Formula; Space group; Case; Method; Remark; Result; observed
HfW2CN2; P-3m1; -; MACE-MPA-0 (machine-learned potential); -; elastic constant C44 72.45 GPa; -
LaZrBr2; R3m; +0.5% biaxial strain in the (0001) plane; DFT (LDA); -; atomic volume 28.0 Å³ per atom; -
orthorhombic ZnCu3; Pmmm; -; DFT (r2SCAN); doubtful: it includes the strain energy of another functional's geometry; formation energy per atom -0.05 eV/atom; ZnCu3 (phase not stated): formation enthalpy = -30.1 kJ/mol (298 K)
orthorhombic Mn3AgF10; Fddd; -; PBE+U; -; "cell parameter a 7.546 Å; unit-cell edge length b 13.48 Å; lattice parameter c 16.07 Å"; -
Pb3HgS3Se; Pm; -; hybrid DFT (HSE06); -; computed smallest valence-to-conduction band gap at the same k-point 1.699 eV; -
Ta2WMoSe8; P3m1; -3% biaxial strain in the (0001) plane; DFT (LDA); -; DOS within ~0.4 eV of E_F 0.393 states/eV per atom; -
orthorhombic TiSc2BaO6; Imm2; -; DFT-PBEsol; -; atomic volume 12.6 Å³ per atom; -
RhCo2; P-3m1; -; DFT (r2SCAN); -; "DOS within ~0.2 eV of E_F 1.046 states/eV per atom; average Fermi velocity 3.656 10⁵ m/s; spin polarization near E_F -69.22 %; max. atomic spin moment m_s 2.017 μB"; -
monoclinic InScAlN3; C2/c; C2 order with 71% unlike pairs; vdW-DF-C09; -; CBM effective mass 0.60 m_0; -
TiZr2NbSi4; Pmm2; -; LDA (VWN); -; DOS within ~0.2 eV of E_F 0.534 states/eV per atom; -
beta-sodium hydrogen sulfate; -; -; DFT-PBE; -; CBM effective mass 0.56 m_0; -
monoclinic In6S2Se3Te4; Cm; -; PET-OMat-S+D3(BJ) (machine-learned potential); -; formation energy per atom -0.41 eV/atom; -